Calculated properties

r2SCAN run on a-In–Ga–Zn–O with cation ratio In:Ga:Zn = 3:1:1, O atom (bonded to 4 In; 3.17 Å from the defect) at an O vacancy (charge +2; the missing O was bonded to 2 In and 1 Ga; nearest metals Ga at 2.1 Å, In at 2.2 Å, In at 2.3 Å, In at 3.2 Å and Zn at 3.3 Å) (remark: not checked against measurements; a learned potential made the glass; includes a lasting rearrangement of the glass; without the cell's charged background, about 0.2 eV higher per unit of positive charge; with the core hole its sign may differ) finished: initial-state O 1s binding-energy shift (relative to its element's mean in the defect-free film) = 0.09 eV, initial-state O 1s binding-energy shift (relative to the same atom without the defect) = -0.04 eV